Computed values

Q: What does r2SCAN meta-GGA give for PdAu4In2 in Cmmm?
A: The field gradient Vzz (Pd) is -7.66 ×10²¹ V/m², the field gradient's asymmetry (Pd) is 0.35, the quadrupole coupling size (Pd) is 122 MHz, the highest NQR line (Pd) is 35.8 MHz, the field gradient Vzz (In) is -5.22 ×10²¹ V/m² and the field gradient's asymmetry (In) is 0.61.

Task: estimate the HSE06 hybrid DFT result for K2U(BO3)2 in R-3m.
Answer: calculated least direct gap 3.09 eV

Task: estimate the r2SCAN+rVV10 result for La6CoTe2 in P-62m.
Answer: net moment 0.0 μB/atom

Task: estimate the r2SCAN meta-GGA result for Y4MgFe in C2/m.
Answer: nearest neighbours (Fe–Fe) 2.30 Å, nearest neighbours (Y–Fe) 2.77 Å and nearest neighbours (Y–Mg) 3.40 Å

Q: What does r2SCAN meta-GGA give for MoCuP2 in P63/mmc?
A: The states at the Fermi level per eV per atom of its element (Mo 4d) is 0.44, the states at the Fermi level per eV per atom of its element (Cu 3d) is 0.24 and the states at the Fermi level per eV per atom of its element (P 3p) is 0.22.

Q: What does r2SCAN+rVV10 give for Y2OI3 in C2/m?
A: The energy of formation is -2.2 eV/atom.

Q: What does r2SCAN+rVV10 give for GaSbCl6 in P21/c?
A: The electron density of states mass is 6.2 m_e, the effective density of conduction states at 300 K is 3.9e+20 per cm³, the distance to the next conduction band is 0.00 eV, the hole mass is 4.3 m_e, the hole density of states mass is 4.9 m_e and the effective density of valence states at 300 K is 2.7e+20 per cm³.

Q: What does r2SCAN+U give for Cr3V(PO4)6 in P1?
A: The mean Bader charge (Cr) is 2.25 e, the mean Bader charge (V) is 2.51 e, the mean Bader charge (P) is 3.91 e and the mean Bader charge (O) is -1.36 e.

Task: estimate the r2SCAN meta-GGA result for MgPd2In4 in R-3m.
Answer: plasma frequency 6.52 eV, rms Fermi velocity 9.66 ×10⁵ m/s, resistivity times mean free path 11.7 ×10⁻¹⁶ Ω m², lowest plasma frequency 4.76 eV, highest plasma frequency 7.25 eV and resistivity times mean free path along best axis 9.73 ×10⁻¹⁶ Ω m²

Task: estimate the r2SCAN meta-GGA result for MgPtAl3 in P21/m.
Answer: states at the Fermi level per eV per atom of its element (Pt 5d) 0.18 and states at the Fermi level per eV per atom of its element (Al 3p) 0.37

Q: What does r2SCAN meta-GGA give for ordered Rb0.5K0.5C in Pnma?
A: The field gradient Vzz (Rb) is -1.72 ×10²¹ V/m², the field gradient's asymmetry (Rb) is 0.60, the quadrupole coupling size (Rb) is 5.54 MHz, the highest NQR line (Rb) is 2.93 MHz, the field gradient Vzz (K) is -1.68 ×10²¹ V/m² and the field gradient's asymmetry (K) is 0.74.

Task: estimate the r2SCAN+U result for Li4CrReO6 in C2.
Answer: energy of formation -2.2 eV/atom

Task: estimate the r2SCAN meta-GGA result for Fe2RhPt6 in C2/m.
Answer: elastic constant (C46) 5.0 GPa

Task: estimate the r2SCAN meta-GGA result for Co2RuGaC in P4/mmm.
Answer: calculated band gap 0.0 eV

Task: estimate the r2SCAN+rVV10 result for KHgBr2Cl in P21/m.
Answer: volume 31 Å³/atom

Task: estimate the r2SCAN meta-GGA result for LiPuCo2P2 in P-3m1.
Answer: states at Fermi level with spin-orbit coupling 0.44 per eV per atom